aqueous cleavage of the Si-O bond of Si(OH)2-O in the ring Si(OH)2O(SiH2O)3 (a cluster model of SiO2) by HF with HCl, 3 more waters included explicitly, 1 mol dm⁻³ etchant with its components already associated, proceeds associatively by r2SCAN-D4/SMD//B3LYP-D4 (remark: this method missed its lab check; the change with temperature is unreliable) → log10 of the Eyring rate per bond in s⁻¹ (80 °C, 1 mol/L of preassociated etchant) 3.4
Hf-N bond-breaking reaction in wet etching of an oxidized hafnium nitride surface (modeled as the cluster HfF₃-NHHf(OH)₃) by aqueous HF₂⁻, extra explicit waters: 3, etchant: 1 M, path: new group binds to the metal first by PBE0-D3(BJ)/SMD//B3LYP-D4 (remark: this method missed its lab check; the change with temperature is unreliable; the metal has fewer neighbors than in many solids, so may react far more easily than its film; the metal may hold too few waters; ωB97M-V's barriers on metals are below measured ones; forms with a further bridge, which can be much lower, were left out) → log10 of the Eyring rate per bond in s⁻¹ (80 °C, 1 mol/L of etchant) 2.4
cleavage of the In–N bond by HF in water for the InCl₂(H₂O)-NHIn(OH)₂(H₂O) cluster model of InN, extra explicit waters: 3, etchant: 1 M, path: new group binds to the metal first by PBE0-D3(BJ)/SMD//B3LYP-D4 (remark: this method missed its lab check; the change with temperature is unreliable; the metal has fewer neighbors than in many solids, so may react far more easily than its film; the metal may hold too few waters; ωB97M-V's barriers on metals are below measured ones; forms with a further bridge, which can be much lower, were left out) → log10 of the Eyring rate per bond in s⁻¹ (80 °C, 1 mol/L of etchant) 4.0
the aqueous cleavage of the Ga-As bond of Ga(OH)2(H2O)-AsH2 (a cluster model of GaAs) by HF, 2 further explicit waters, etchant at 1 mol/L, a path on which the metal first binds the new group by PBE0-D3(BJ)/SMD//B3LYP-D4 (remark: this method missed its lab check; the change with temperature is unreliable; the metal has fewer neighbors than in many solids, so may react far more easily than its film; the metal may hold too few waters; ωB97M-V's barriers on metals are below measured ones) → log10 of the Eyring rate per bond in s⁻¹ (80 °C, 1 mol/L of etchant) 2.7